bare beta-Ga₂O₃(010), reaction Ga* + Al(C2H5)3(g) → [1 Al in Ga's place]* + Ga(C2H5)3(g) at a top Ga atom (originally bonded to 3 O), surface unit cell of 1.37 nm²
functional: rev-vdW-DF2//r2SCAN+rVV10
remark: not checked against measurements; the surface is metastable, as it has a lower form
energy change of the conversion reaction: -2.32 eV

clean CoO(100), reaction Co* + BF3(g) → [1 B in Co's place, with 1 F adsorbed]* + CoF2(g) at a top Co atom (originally bonded to 5 O), surface unit cell of 1.42 nm²
functional: HSE06-D3(BJ)//r2SCAN+rVV10
remark: not checked against measurements
energy change of the conversion reaction: 2.42 eV